{"formula": "SnSi5", "sg": "P3m1", "xc": "PBE", "elastic constant C33 [GPa]": 164.0, "elastic constant C44 [GPa]": 47.79}
{"formula": "YAlN2", "sg": "No. 156", "xc": "PBEsol", "elastic constant C33 [GPa]": 206.1, "elastic constant C44 [GPa]": 35.07, "Poisson's ratio (Hill)": 0.360, "longitudinal acoustic velocity (polycrystalline average) [km/s]": 6.780, "shear sound speed (polycrystalline) [km/s]": 3.168, "θD^el [K]": 439.7}
{"formula": "MgZn2O3", "sg": "No. 186", "case": "on the lattice of CdZn2O3", "xc": "PBEsol", "elastic constant C33 [GPa]": 163.9, "elastic constant C44 [GPa]": 41.18, "Poisson's ratio (Hill)": 0.261, "longitudinal acoustic velocity (polycrystalline average) [km/s]": 5.887, "shear sound speed (polycrystalline) [km/s]": 3.347, "θD^el [K]": 470.1}
{"formula": "MoSi4C5", "sg": "No. 156", "xc": "GFN1-xTB (tight binding)", "elastic constant C33 [GPa]": 337.8, "elastic constant C44 [GPa]": 84.11}